DFT results

one-shot HSE06 on r²SCAN+rVV10 orbitals and geometries run on freestanding (010)-oriented HfO2 thin film 6 cation layers thick, cut from the ferroelectric orthorhombic Pca2_1 phase, 26 Å² surface cell with 1 × (3 O removed, 2 N substituted in) on each side, polar along [001] (remark: not checked against measurements; the k-mesh can miss a band edge) finished: electron affinity measured from the bulk EC to the mean of the two surface vacuum levels = 2.05 eV
r²SCAN+rVV10 run on freestanding (111)-oriented Hf0.5Zr0.5O2 thin film 4 cation layers thick, cut from the ferroelectric orthorhombic Pca2_1 phase, polar c axis, layer-by-layer Hf/Zr ordering, OH⁻ and H⁺ adsorbed on the positive and negative faces respectively, each at 1 per 45 Å² (remark: not checked against measurements; sensitive to the arrangement of H; the k-mesh can miss a band edge) finished: EA (bulk band edge, positive polar face) = 2.42 eV, electron affinity from the bulk CBM at the negative polar surface = 1.96 eV
r²SCAN+rVV10 run on slab model of the antipolar orthorhombic Pbca ZrO2 (010) surface (free-standing, 4 cation layers), hkl relative to a 10.1 Å × 5.3 Å × 5.1 Å cell, unpassivated (remark: not checked against measurements; the k-mesh can miss a band edge) finished: electron affinity measured from the bulk EC to the mean of the two surface vacuum levels = 4.52 eV
r²SCAN+rVV10 run on I41/amd TiO2 (anatase) as a freestanding (101) slab 2 cation layers thick, unpassivated (remark: not checked against measurements; the k-mesh can miss a band edge) finished: electron affinity measured from the bulk EC to the mean of the two surface vacuum levels = 4.99 eV